According to PBEsol, Mn on Ge's site in diamond-cubic Ge (space group Fd-3m) (neutral, 3 unpaired electrons) (remark: from a small supercell, whose images affect the defect strongly; the host's gap nearly or wholly closes in this functional) has a Mn–Ge stretching force constant for the 3 nearest Ge neighbors of 6.4 eV/Å² and a k_stretch(Mn–Ge) for the 4th nearest Ge of 6.8 eV/Å².